We ran r2SCAN on HSE06 geometries on Si on Al's site next to Ti on Al's site in wurtzite AlN (space group P63mc) (charge +1, spin 1/2, about C1 symmetry, nucleus: Al with 4 N at 1.88 to 1.89 Å, 3.13 Å from the atom with the most spin) (remark: the isotropic part lacks core polarization) and found that its isotropic ²⁷Al hyperfine coupling a is 11.5 MHz and its axial ²⁷Al hyperfine coupling b (A∥ = a + 2b) is 1.19 MHz.
We ran PBEsol on HSE06 geometries on chlorine substituting for oxygen next to fluorine substituting for oxygen (Cl<sub>O</sub>–F<sub>O</sub>) in corundum (Al<sub>2</sub>O<sub>3</sub>) (charge +1, spin 1/2, about C1 symmetry, nucleus: Al with 4 O at 1.77 to 2.01 Å and 1 Cl at 2.18 Å, 2.56 Å from the atom with the most spin) (remark: this charge is never the stable one; the isotropic part lacks core polarization) and found that its isotropic ²⁷Al hyperfine coupling a is 486 MHz and its axial ²⁷Al hyperfine coupling b (A∥ = a + 2b) is 21.7 MHz.